DFT results

Calculations on W₂Si in I4/mcm with HSE06 yield a volume of 14.3 Å³/atom.

With r2SCAN+D4, we obtain for ordered Sr₁.₅Ca₀.₅Ga in P4/mmm a volume of 35.1 Å³/atom.

With PBEsol, we obtain for ordered Rb₀.₇₅K₀.₂₅H in Cmmm a volume of 25.0 Å³/atom.

With LC-ωPBE, we obtain for In₆NP₄As in R3 a volume of 22.9 Å³/atom.

With r²SCAN, we obtain for KZn₂BO₃Cl₂ in R32 (+1.5% equibiaxial strain in (0001)) a volume of 20.9 Å³/atom.

Calculations on B₂PAs in P4̄m2 (-2.4% uniaxial deformation along [100]) with GFN1-xTB (tight binding) yield a volume of 12.3 Å³/atom.

With SCAN+rVV10, we obtain for BeSnSb₂ in I4̄2d a volume of 27.8 Å³/atom.

Calculations on Zr₄Mo₄Al₃Ga in Amm2 with SOGGA11 yield a volume of 18.3 Å³/atom.

With HSE06, we obtain for MgRh₂In in Fm3̄m a volume of 15.5 Å³/atom.

Calculations on AuCa in Cmcm with BEEF-vdW (remark: doubtful: it relaxed to a cell whose proportions differ from the given one's by over 8%) yield a volume of 29.6 Å³/atom.

Calculations on InGa₃As₂N₂ in Pm with r²SCAN yield a volume of 17.5 Å³/atom.

With SCAN+rVV10, we obtain for HfFe₄Au in F4̄3m a volume of 13.4 Å³/atom.

With r²SCAN, we obtain for Zr₄TaAl in Amm2 a volume of 20.9 Å³/atom.

Calculations on Ta3Ru in Fm-3m with r2SCAN+rVV10 yield a volume of 16.6 Å³/atom.

Calculations on LiAgIn₂SeS₃ in P1 with PBEsol yield a volume of 23.9 Å³/atom.

With PET-OMAD-S+D3(BJ) (machine-learned potential), we obtain for InGaAlP₃ in Imm2 a volume of 21.3 Å³/atom.

Calculations on NaAgF2 in P63/mmc with r²SCAN yield a volume of 13.2 Å³/atom.

With SevenNet-l3i5 (machine-learned potential), we obtain for NbRh2Hg in I4/mmm (remark: doubtful: it relaxed to a cell whose proportions differ from the given one's by over 8%) a volume of 16.5 Å³/atom.

With LDA, we obtain for Al₂NP in P4̄m2 (-0.8% uniaxial deformation along [100]) a volume of 14.5 Å³/atom.

Calculations on Y₂HfTi₃Ir₄ in C222 (+1.6% uniaxial deformation along [100]) with HSE06 yield a volume of 19.8 Å³/atom.

With r2SCAN+SOC, we obtain for TaNb3V4Al4 in Pmm2 a volume of 15.5 Å³/atom.

With r2SCAN+rVV10, we obtain for Y₂Pt₆B in Fm3̄m a volume of 16.2 Å³/atom.

With r2SCAN+SOC, we obtain for Ba2Sb in I4/mmm a volume of 43.4 Å³/atom.

Calculations on SiTe in Cmc21 (-2% biaxial strain in the (010) plane) with PET-OMAD-S+D3(BJ) (machine-learned potential) (remark: doubtful: it relaxed to a cell whose proportions differ from the given one's by over 8%) yield a volume of 24.6 Å³/atom.